Computed values

With HSE06 ΔSCF on r²SCAN+rVV10 geometries, we obtain for a surface Hf atom (bonded to 7 O; 1.8 Å below the adsorbate-free surface's top heavy atom) beside reacted HCOOH (split into CHO2 (on Hf) and H (on O)) on surface-hydroxylated m-HfO₂(1̄11) (2.3 OH_t and 2.3 OH_br per nm²) (adsorbed at an areal density of 0.76/nm²) (remark: its lab check passed, but had no case like this; other products may be lower; less sure for a transition metal in a compound) a hafnium 4f7/2 core-electron binding energy shift (ΔCEBE) from the same level in the substrate of 0.20 eV.